crystal  space group  system  method  remark  result
reaction Ru(cymene)(tmm)* → Ru(cymene)* + tmm* on Ru(0001) precovered with 1.9 tmm per nm²  -  1.59 nm² cell, cymene: p-cymene, tmm: trimethylenemethane  r2SCAN+rVV10//rev-vdW-DF2  the same calculation in rev-vdW-DF2 missed its lab check on clean surfaces' barriers; the clean surface's value is doubtful; only an estimate, as no saddle converged; it binds differently on the clean surface  E<sub>TS</sub>(covered) − E<sub>TS</sub>(clean), both relative to the gas phase 1.28 eV
zinc-blende GaP  F-43m, No. 216  Ga-site Sb (Sb<sub>Ga</sub>), spin-polarized, total moment 0 μB at charge state +2 and 1 μB at charge state +1  r²SCAN  such values missed their lab check  relaxation energy in charge state +2, from the equilibrium geometry of charge state +1 0.25 eV; Huang–Rhys factor in charge state +2, starting from the geometry of charge state +1 8.9; effective phonon energy ħΩ in charge state +2, along the +2/+1 configuration coordinate 27 meV; relaxation energy in charge state +1, from the equilibrium geometry of charge state +2 0.25 eV; Huang–Rhys factor in charge state +1, starting from the geometry of charge state +2 9.1; effective phonon energy ħΩ in charge state +1, along the +2/+1 configuration coordinate 26 meV
platinum solute at the Σ11[1-10](113) symmetrical tilt grain boundary in face-centered cubic rhodium  -  solute coverage of one atom per 0.84 nm²  r²SCAN  only its sign was checked against measurements  Rice-Wang change in work of separation per solute atom, solute at its most stable site on either fracture surface (negative if embrittling) -0.23 eV; ΔW<sub>sep</sub> (solute at its lowest-energy fracture-surface site) -0.04 J m⁻²
Ta–O bond cleavage in TaO(OH)<sub>2</sub>-OTaO(OH)<sub>2</sub> (a cluster model of Ta<sub>2</sub>O<sub>5</sub>) by H<sub>3</sub>PO<sub>4</sub> in aqueous solution  -  1 further explicit water, etchant at 1 mol/L, an alternative to the lowest path found, a path on which the metal first binds the new group  r2SCAN-D4/SMD//B3LYP-D4  this method missed its lab check; the metal has fewer neighbors than in many solids, so may react far more easily than its film; the metal may hold too few waters; ωB97M-V's barriers on metals are below measured ones; forms with a further bridge, which can be much lower, were left out  largest free energy barrier at 25 °C measured from the reactants or any preceding minimum 65.0 kJ mol⁻¹
4H-SiC  -  P–B complex (P<sub>C</sub>–B<sub>C</sub>), 4H, q = +1, S = 1/2, C(k)–C(k) sites, approx. C1 symmetry  DD-PBE0 on HSE06 geometries  -  total boron spin population 0.31 electrons; total carbon spin population 0.39 electrons; total phosphorus spin population 0.08 electrons; total silicon spin population 0.22 electrons
hexagonal BN  -  vacancy–B complex (V<sub>N</sub>–B<sub>N</sub>), at the measured lattice, charge 0, spin 1/2, about Cs symmetry, nucleus: N with 3 B at 1.39 to 1.44 Å, 2.51 Å from the atom with the most spin  PBEsol on HSE06 geometries  -  isotropic part of the nitrogen-14 hyperfine tensor 0.03 MHz; ¹⁴N dipolar HFCC A<sub>dip</sub> (A∥ = A<sub>iso</sub> + 2A_dip) 2.15 MHz; ¹⁴N quadrupole coupling constant e²qQ/h -1.02 MHz; net spin within the atom's Voronoi cell 0.039 electrons
clean Ge(001)-2×1, strained by −1.5% in its plane  -  reaction SiH3CH3(g) → SiH2CH3* + H* (dissociative adsorption) at the two atoms of one dimer (bare Ge and bare Ge), 2.48 nm² cell  transition-state theory on r2SCAN+rVV10  this method missed its lab check on barriers  decadic logarithm of the rate per available site in 1/s, from the gas phase over the barrier, at 1 Torr and 300 °C 0.4; decadic logarithm of the rate per available site in 1/s, from the gas phase over the barrier, at 1 Torr and 400 °C 0.6; decadic logarithm of the rate per available site in 1/s, from the gas phase over the barrier, at 1 Torr and 500 °C 0.8; log10 of the rate constant in s⁻¹ from the adsorbed state at 300 °C 6.8; log10 of the rate constant in s⁻¹ from the adsorbed state at 400 °C 7.6; log10 of the rate constant in s⁻¹ from the adsorbed state at 500 °C 8.2
the reaction CHCHC* → CHC* + CH* on Mo/Si-terminated tetragonal MoSi2(110)  -  -  RPBE//rev-vdW-DF2  not checked against measurements  energy of reaction with all species adsorbed separately 0.25 eV